Computed values

compound  symmetry  functional  remark  effective mass of electrons [m0]
Na$_{2}$YSbTe$_{4}$  P2/m  DFT-r2SCAN  doubtful  0.21
SrThBr$_{6}$  C2/m  optB86b-vdW  doubtful  8.72
Rb3Cu2I5  Immm  r2SCAN+rVV10  -  0.39
SrMgO$_{2}$  P4/nmm  DFT-r2SCAN  -  0.56
Sr$_{2}$H$_{4}$SeS$_{3}$  Cm  rVV10  doubtful  0.60
NaCaCdSb  F-43m  DFT-PBEsol  doubtful: the gap is so narrow that the bands may be inverted  0.20
Pb$_{4}$CdTe$_{5}$  R$\bar{3}$m  DFT (LDA)  doubtful: the gap is so narrow that the bands may be inverted  0.11
Sc2S2Te  P-3m1  DFT-r2SCAN  -  0.83
MgBiSe$_{2}$Br  C2/m  DFT-PBEsol  -  0.29
SrTlAlTeSe3  Aem2  mTASK  -  0.17
BaFeAsO$_{6}$  P312  r2SCAN+rVV10  not the ground state  1.28
Cd4Zn2S3Se3  P3m1  DFT-PBEsol  -  0.09